DFT results

Q: What does HSE06, as a correction to r²SCAN give for monoclinic CaGaMgO6Ta (010) (Pc) (against: SiC) (remark: about 1.4 eV less on a face of like energy)?
A: The HSE06-calculated ionization energy (IE) is 8.82 eV and the electron affinity (EA) from the HSE06 hybrid functional is 2.99 eV.

Q: What does HSE06, as a correction to r²SCAN+rVV10 give for the (010) surface of GeSi3C4 (Pmn21) (against: water)?
A: The HSE06-calculated ionization energy (IE) is 5.95 eV and the electron affinity (EA) from the HSE06 hybrid functional is 2.75 eV.

Task: estimate the HSE06, as a correction to r²SCAN+rVV10 result for β-tin(II) sulfide (010) (remark: the crystal distorts in a learned potential).
Answer: HSE06-calculated ionization energy (IE) 3.99 eV and E_vac − E_CBM (HSE06, most stable face) 3.67 eV
Experimentally, SnS (Pnma) has an ionisation energy of 4.71 eV (single crystal, 300 K, XPS) and an electron affinity of 3.65 eV (single crystal, 300 K, XPS and IPES).

Q: What does HSE06, as a correction to r²SCAN+rVV10 give for orthorhombic F2GaH2N (011) (P212121) (against: InP) (remark: about 0.4 eV less on a face of like energy)?
A: The HSE06-calculated ionization energy (IE) is 10.00 eV and the electron affinity (EA) from the HSE06 hybrid functional is 4.16 eV.

Q: What does HSE06, as a correction to r²SCAN+rVV10 give for the (001) surface of RaBaCuScO3Te (P4/nmm) (remark: about 1.0 eV more on a face of like energy)?
A: The HSE06-calculated ionization energy (IE) is 2.47 eV and the E_vac − E_CBM (HSE06, most stable face) is 0.39 eV.

Task: estimate the HSE06, as a correction to r²SCAN+rVV10 result for hexagonal caesium sulfide (11-20) (P63/mmc) (atoms: as cut).
Answer: HSE06-calculated ionization energy (IE) 4.29 eV and electron affinity (EA) from the HSE06 hybrid functional 1.28 eV

Q: What does HSE06, as a correction to r²SCAN+rVV10 give for the (010) surface of BiScO4 (Cmmm)?
A: The HSE06-calculated ionization energy (IE) is 8.61 eV and the electron affinity (EA) from the HSE06 hybrid functional is 6.81 eV.

Q: What does HSE06, as a correction to r²SCAN give for orthorhombic HfO6TaY (201) (P212121) (against: GaAs) (remark: about 0.8 eV more on a face of like energy)?
A: The HSE06-calculated ionization energy (IE) is 7.42 eV and the electron affinity (EA) from the HSE06 hybrid functional is 1.58 eV.

Q: What does HSE06, with the vacuum from r²SCAN+rVV10 give for the (001) surface of Hg(NO3)I (Pnma)?
A: The HSE06-calculated ionization energy (IE) is 7.44 eV and the E_vac − E_CBM (HSE06, most stable face) is 3.76 eV.

Q: What does HSE06, as a correction to r²SCAN+rVV10 give for monoclinic BiF8In (001) (C2/m)?
A: The HSE06-calculated ionization energy (IE) is 12.18 eV and the E_vac − E_CBM (HSE06, most stable face) is 7.07 eV.

Q: What does HSE06, as a correction to r²SCAN+rVV10 give for trigonal AsLiO6Te (10-10) (P321)?
A: The HSE06-calculated ionization energy (IE) is 9.86 eV.

Task: estimate the HSE06, as a correction to r²SCAN+U result for rhombohedral MgNiO6ScTa (10-10) (R3) (against: GaAs) (remark: a learned potential puts a cut that couldn't be used 0.26 J/m² lower).
Answer: HSE06-calculated ionization energy (IE) 7.44 eV and electron affinity (EA) from the HSE06 hybrid functional 2.21 eV